DFT results

compound, symmetry, functional, V/N [Å^3/atom]
monoclinic Y2NiGe, P2_1/m, r²SCAN+rVV10, 21.5